DFT results

DFT-r2SCAN run on BaCu4As2 (R-3m), Si substituting for As, 1 in 8 finished: substitutional energy = 0.6 eV
DFT-r2SCAN run on PtTeCl2 (P21/m, monoclinic), Sb on the Pt site (Sb_{Pt}), 1 of 8 replaced (remark: doubtful: it includes the strain energy of another functional's geometry) finished: substitutional energy = 1.1 eV
DFT-PBEsol run on CdGa2O4 (P-42m), Ge substituting for Ga, 1 in 8 (remark: doubtful) finished: substitutional energy = 0.9 eV
DFT-r2SCAN run on body-centered cubic Au, Y on a lattice site (Y_{Au}), 1 of 32 replaced (remark: doubtful) finished: substitutional energy = -2.8 eV
DFT (LDA) run on Ca4O3F2 (C2/m, monoclinic), N on the O site (N_{O}) (6-fold site), 1 of 9 replaced (remark: doubtful: it includes the strain energy of another functional's geometry) finished: substitutional energy = 5.6 eV
DFT-HSE06 run on AuInTe2 (P21), As substituting for Te (4-fold site), 1 in 16 (remark: doubtful: it includes the strain energy of another functional's geometry) finished: substitutional energy = 1.0 eV
DFT-r2SCAN run on CoNi (I41/amd, tetragonal), Ir on the Co site (Ir_{Co}), 1 of 16 replaced finished: substitutional energy = 0.0 eV
DFT-HSE06 run on NbCo4Cu (F-43m, cubic), Zn on the Co site (Zn_{Co}), 1 of 16 replaced finished: substitutional energy = -0.2 eV
HSE06+D3(BJ) run on InGa5Se2S4 (Cm), Cl substituting for Se (site 2 of 2), 1 in 6 (remark: doubtful: it includes the strain energy of another functional's geometry) finished: substitutional energy = 1.4 eV
DFT-HSE06 run on Sn5Ge5Si2 (P3m1, trigonal), Pb on the Ge site (Pb_{Ge}) (site 1 of 5), 1 of 15 replaced finished: substitutional energy = 0.7 eV
r2SCAN+rVV10 run on 1T-NbS2, Sb on the S site (Sb_{S}), 1 of 18 replaced (remark: doubtful: it includes the strain energy of another functional's geometry) finished: substitutional energy = 2.1 eV
r2SCAN+D3(BJ) run on Ba2Bi2Se5 (P-3m1, trigonal), As on the Se site (As_{Se}) (next to 3 Bi), 1 of 20 replaced finished: substitutional energy = 1.7 eV
MACE-MPA-0 (machine-learned potential) run on Ru2B3 (P63/mmc, hexagonal), Hf on the Ru site (Hf_{Ru}), 1 of 16 replaced finished: substitutional energy = 0.0 eV
DFT-r2SCAN run on MoN (P31c, trigonal), Zn on the Mo site (Zn_{Mo}) (site 1 of 2), 1 of 24 replaced finished: substitutional energy = 1.5 eV
DFT-PBEsol run on Cu6ZnGa (P-6m2, hexagonal), Li on the Ga site (Li_{Ga}), 1 of 6 replaced finished: substitutional energy = 0.5 eV
DFT-r2SCAN run on Hf8Si (I4/mmm, tetragonal), Zr on the Hf site (Zr_{Hf}) (next to 10 Hf and 2 Si), 1 of 24 replaced finished: substitutional energy = -0.1 eV